compound	space group	case	method	remark	result
ordered In₀.₈Ga₀.₂P₀.₄As₀.₆	C2	(1 0 0) slab, 4.7 Å film	DFT (r2SCAN)	-	mean nearest-neighbour distance 2.472 angstrom; vertical distance between the film's topmost and bottommost nuclei 4.135 angstrom; smallest interatomic separation 2.300 angstrom
MnWO₄	Cmcm	neutral interstitial Mn, 36-atom cell, from the pure elements	DFT (r2SCAN)	not the ground state; doubtful: two programs disagree under PBEsol	formation energy E_f 1.89 eV
Y₂CS	R3̄m	substitutional P on the C site, 1 in 7	DFT (r2SCAN)	-	substitution energy E_sub -2.26 eV
SrZrO₃	Pnma	substitutional In on the Zr site, 1 in 8	optB88-vdW	doubtful: it includes the strain energy of another functional's geometry	substitution energy E_sub 8.21 eV
BaAu₂Sn	R3̄m	(112̄0) slab, 11.9 Å film	MACE-MPA-0 (machine-learned potential)	-	E_surf 0.52 J/m2
LiRuO₃	P2₁/m	(0 0 1) slab, 7.1 Å film	r2SCAN+rVV10	-	theoretical band gap Eg 0.00 eV
HfTe	-	(112̄0) surface slab, about 7 Å thick, with S for the outermost Te	DFT (r2SCAN)	doubtful: the gap is so narrow that the bands may be crossed or inverted	theoretical minimum vertical band gap 0.213 eV
BaMgSi	Pnma	-	DFT (r2SCAN)	-	lattice parameter along the a axis 8.226 angstrom; b-axis length 4.786 angstrom; cell parameter along the c axis 8.503 angstrom
Nb₃WSe₈	Cm	-	r2SCAN+D3(BJ)	-	ΔEf -0.89 eV atom⁻¹
FeRhNi₂	I4/mmm	-	r2SCAN+rVV10	-	DOS near EF (about ±0.4 eV) 0.587 states/eV per atom; spin polarization near the Fermi level -41.11 %; largest local spin magnetic moment μ_spin 3.242 μB
ordered TiSnS₀.₅Se₃.₅	P1	neutral vacancy on the Se sublattice (site 4 of 5), 36-atom cell, from the pure elements	HSE06+D3(BJ)	doubtful: it includes the strain energy of another functional's geometry	formation energy E_f 0.87 eV
alpha-ThSi2-type LaGe₂	-	substitutional Si on the Ge site, 1 in 20	DFT (LDA)	doubtful: it includes the strain energy of another functional's geometry	substitution energy E_sub 0.13 eV
Zr₂TiMoSe₈	C2/m	-	r2SCAN+rVV10	-	ΔEf -1.17 eV atom⁻¹
WO₂	Fm3̄m	-	r2SCAN+rVV10	-	DOS near EF (about ±0.2 eV) 1.513 states/eV per atom; mean Fermi speed 1.943 10⁵ m/s
Fe₃Pd₄Ni₂	C2/m	-	SevenNet-0 (machine-learned potential)	-	bulk elastic modulus 156 GPa
Ta2Nb3Ru5	P2/m	neutral Ta-on-Ru antisite (next to 4 Nb, 6 Ru and 4 Ta), 30-atom cell, from the pure elements	DFT (r2SCAN)	-	formation energy E_f 1.59 eV